DFT results

the gas-phase reaction Ti(vinyl)(NMe2)3 → Ti(NMe2)3 + vinyl was studied in a collision-limit estimate on ωB97M(2)//PBE0-D3(BJ) (remark: not checked against measurements), where its log10 of an upper bound on the high-pressure rate constant in s⁻¹ (200 °C) equals -16.6, its log10 of an upper bound on the high-pressure rate constant in s⁻¹ (300 °C) equals -10.4 and its log10 of an upper bound on the high-pressure rate constant in s⁻¹ (400 °C) equals -6.1.